Simulation summary

When CsYZn2Cl8 [R-3] is calculated with r2SCAN+rVV10, the conduction-band density-of-states effective mass is 6.3 m₀, the CB effective density of states at 300 K is 4e+20 per cm³, the energy difference between the first and second conduction bands is 0.05 eV, the hole effective mass is 8.5 m₀, the DOS effective mass m*_DOS (holes) is 12 m₀ and the Nv at 300 K is 1.1e+21 per cm³. When trigonal IrMnZnO6 [P-31c, no. 163] is calculated with HSE06, the computed bandgap energy is 1.61 eV. When tetragonal Cr2Y2O7 [I41/a, no. 88] is calculated with r2SCAN+U, the average electron effective mass is 3.40 m₀. When orthorhombic NiPt2Ge [Fmmm, no. 69] is calculated with r2SCAN, the mean Bader basin volume V_Bader of Pt is 16.9 Å3, the mean Bader basin volume V_Bader of Ni is 10.4 Å3 and the mean Bader basin volume V_Bader of Ge is 11.4 Å3. When monoclinic NaCaGeO4H [P21, no. 4] is calculated with r2SCAN, the computed smallest direct band-gap energy Eg,dir is 4.54 eV. When orthorhombic RhNiSr [Imma, no. 74] is calculated with r2SCAN, the orbital-resolved DOS at EF for Sr 4d (eV⁻¹ per Sr atom) is 0.15, the orbital-resolved DOS at EF for Ni 3d (eV⁻¹ per Ni atom) is 0.85 and the orbital-resolved DOS at EF for Rh 4d (eV⁻¹ per Rh atom) is 0.71. When triclinic C20H16F8I4O4 [P-1, no. 2] is calculated with r2SCAN+rVV10, the energy separation between the two highest valence bands is 0.01 eV. When hexagonal CoEuOS [P63mc, no. 186] is calculated with r2SCAN, the reflectance at 450 nm is 14 %, the reflectance at 550 nm is 12 %, the reflectance at 633 nm is 15 % and the reflectance at 650 nm is 15 %. We ran r2SCAN on Y2ScAuO [P4/mmm] and found that its Y-site Vzz is 1.17 ×10²¹ V/m², its quadrupole asymmetry parameter for yttrium is 0.72, its Sc-site Vzz is -3.70 ×10²¹ V/m², its quadrupole asymmetry parameter for scandium is 0.00, its size of the Sc NMR quadrupolar coupling CQ is 19.7 MHz and its highest nuclear quadrupole resonance frequency of scandium is 4.21 MHz. We ran r2SCAN on La2RuCu [Fm-3m] and found that its number of 5d electrons per lanthanum atom in filled states is 2.3, its centre of gravity of the occupied La 5d states with respect to the Fermi energy is -2.17 eV, its number of 4f electrons per lanthanum atom in filled states is 0.2, its centre of gravity of the occupied La 4f states with respect to the Fermi energy is -1.59 eV, its number of 4d electrons per ruthenium atom in filled states is 7.4 and its centre of gravity of the occupied Ru 4d states with respect to the Fermi energy is -1.61 eV. When ThCr2Si2-type Ir2NdSi2 is calculated with r2SCAN, the interband part of Im ε(ω) at a photon energy of 0.5 eV is 25, the interband part of Im ε(ω) at a photon energy of 0.75 eV is 26, the interband part of Im ε(ω) at a photon energy of 1 eV is 27, the interband part of Im ε(ω) at a photon energy of 1.25 eV is 23, the interband part of Im ε(ω) at a photon energy of 1.5 eV is 16 and the interband part of Im ε(ω) at a photon energy of 2 eV is 15. When tetragonal MgScLa2O [P4/mmm, no. 123] is calculated with r2SCAN, the plasma frequency is 3.01 eV, the rms electron group velocity at EF is 2.91 ×10⁵ m/s, the resistivity–mean free path product (ρλ) is 17.2 ×10⁻¹⁶ Ω m², the min. plasma freq. is 2.88 eV, the maximum Drude plasma frequency is 3.26 eV and the resistivity × MFP along the best axis is 16.2 ×10⁻¹⁶ Ω m². When rhombohedral Ag6Zr2Sc [R-3m, no. 166] is calculated with r2SCAN, the average QTAIM charge of Sc is 1.46 e, the average QTAIM charge of Zr is 1.20 e and the average QTAIM charge of Ag is -0.64 e. When orthorhombic PtSnN4H12Cl6 [Cmce, no. 64] is calculated with r2SCAN+rVV10, the ΔEf is -0.73 eV per atom. We ran r2SCAN+rVV10 on monoclinic HfHg3S2Cl6 [P21/c, no. 14] and found that its closest Hg–S contact distance is 2.39 Å and its closest Hf–Cl contact distance is 2.45 Å. We ran r2SCAN on orthorhombic AgCaSi2 [Cmcm, no. 63] and found that its plasma frequency is 4.14 eV, its rms electron group velocity at EF is 7.52 ×10⁵ m/s, its resistivity–mean free path product (ρλ) is 22.8 ×10⁻¹⁶ Ω m², its min. plasma freq. is 3.13 eV, its maximum Drude plasma frequency is 4.65 eV and its resistivity × MFP along the best axis is 19.2 ×10⁻¹⁶ Ω m².